Calculations on InGa₂As₃ [P3m1, #156] (biaxially strained by +1.6% in the (101̄0) plane) with GFN1-xTB (tight binding) yield a lowest ω_opt(Γ) (< 0 if imaginary) of 28.70 cm-1.
Calculations on ordered Cd₂FeSe₁.₅Te₁.₅ [Pm, #6] with SevenNet-l3i5 (machine-learned potential) yield a lowest ω_opt(Γ) (< 0 if imaginary) of 24.77 cm-1.
Calculations on SnO₂ [P4₂/nmc, #137] (in the unit cell of ZrO₂) with PBEsol yield a lowest ω_opt(Γ) (< 0 if imaginary) of -84.39 cm-1.
With PET-OMAD-S (machine-learned potential), we obtain for LiRhCuBi [F4̄3m, #216] a lowest ω_opt(Γ) (< 0 if imaginary) of 93.03 cm-1.
With rigid-ion Morse (force field), we obtain for Li₂MnO₂ [P3̄m1, #164] (ε_[0001] = +1%, uniaxial) a lowest ω_opt(Γ) (< 0 if imaginary) of 209.8 cm-1.
With LDA, we obtain for ordered Sn₀.₅Ge₀.₅S [Cmc2₁, #36] a lowest ω_opt(Γ) (< 0 if imaginary) of -53.18 cm-1.
Calculations on CdZnSeTe [P3m1] (+2.4% uniaxial strain along [11-20]) with PET-OMAD-S (machine-learned potential) yield a lowest ω_opt(Γ) (< 0 if imaginary) of 35.18 cm-1.
With rev-vdW-DF2, we obtain for α-PbO [P4/nmm, #129] (biaxially strained by -1% in the (001) plane) a lowest ω_opt(Γ) (< 0 if imaginary) of 82.18 cm-1.
With PBE, we obtain for Cd₂Sb₂O₇ [C2/m, #12] a lowest ω_opt(Γ) (< 0 if imaginary) of 69.86 cm-1.
With r2SCAN, we obtain for β-PbO2 [P42/mnm] a lowest ω_opt(Γ) (< 0 if imaginary) of 43.28 cm-1.
With PBEsol, we obtain for ordered Cd₀.₅Hg₀.₅Se [P4̄m2, #115] (biaxially strained by +1% in the (001) plane) a lowest ω_opt(Γ) (< 0 if imaginary) of 27.35 cm-1.
With PBE, we obtain for hcp Ni a lowest ω_opt(Γ) (< 0 if imaginary) of 130.8 cm-1.
With r2SCAN, we obtain for cubic Cs₃AlF₆ [Fm3̄m, #225] a lowest ω_opt(Γ) (< 0 if imaginary) of -33.25 cm-1, a mean electronic dielectric constant ε∞ of 2.207, a n∞ (orientational average) of 1.486 and an extraordinary minus ordinary refractive index of 0.000.
Calculations on ordered Cd₀.₅Hg₀.₅Te [P4̄m2, #115] (ε_[100] = +2%, uniaxial) with PW91 yield a lowest ω_opt(Γ) (< 0 if imaginary) of 21.24 cm-1.
Calculations on a 2D slab of TlI (in-plane strain: +3%, biaxial) with rev-vdW-DF2 yield a lowest ω_opt(Γ) (< 0 if imaginary) of 14.57 cm-1.
Calculations on YScAlN3 [P3m1] (+0.5% biaxial strain in the (0001) plane) with MACE-MPA-0 (machine-learned potential) yield a lowest ω_opt(Γ) (< 0 if imaginary) of 129.6 cm-1.
Calculations on 2H-CuInO₂ with PBEsol yield a lowest ω_opt(Γ) (< 0 if imaginary) of 35.63 cm-1.
Calculations on ordered CuIn₀.₅Ga₀.₅O₂ [P3̄m1, #164] with r2SCAN yield a lowest ω_opt(Γ) (< 0 if imaginary) of 44.48 cm-1.
With PET-OMAD-S (machine-learned potential), we obtain for Zr₃RuN₄ [P6̄m2, #187] a lowest ω_opt(Γ) (< 0 if imaginary) of -285.5 cm-1.
With MACE-MPA-0 (machine-learned potential), we obtain for ZrSiO₄ [Cmmm, #65] (at a pressure of 3 GPa) a lowest ω_opt(Γ) (< 0 if imaginary) of 132.5 cm-1.
With LDA, we obtain for SnSi₂Ge₃ [Imm2, #44] (under uniaxial strain of -3% in the [010] direction, other dimensions fixed) a lowest ω_opt(Γ) (< 0 if imaginary) of 57.97 cm-1.
Calculations on Mn₂SiO₄ [Fd3̄m, #227] with PET-OMat-S (machine-learned potential) (remark: not the ground state) yield a lowest ω_opt(Γ) (< 0 if imaginary) of 103.5 cm-1.
Calculations on ordered Sn₀.₂₅Si₀.₇₅ [R3m, #160] (in the unit cell of GeSi₃) with GFN1-xTB (tight binding) yield a lowest ω_opt(Γ) (< 0 if imaginary) of 26.51 cm-1.
With PBEsol, we obtain for ordered Ge₀.₅Si₀.₅O₂ [Cmmm, #65] (biaxially strained by +1.5% in the (001) plane) a lowest ω_opt(Γ) (< 0 if imaginary) of 186.5 cm-1 and a mean electronic dielectric constant ε∞ of 3.924.